transition state for gas-phase ligand exchange between IrF6 and In(CH3)3 to give Ir(CH3)F5 and In(CH3)2F, quartet path, step 2 of 2
functional: ωB97X-D3(BJ)
interatomic distance R(Ir-F) for the bond cleaved during the reaction: 2.36 Å
Ir-F Mayer bond order (bond broken by the reaction): 0.23
interatomic distance R(In-C) for the bond cleaved during the reaction: 4.45 Å
In-C Mayer bond order (bond broken by the reaction): 0.00
d(Ir–C) for the bond formed by the reaction: 2.63 Å
Mayer bond index of the Ir-C bond that the reaction creates: 0.45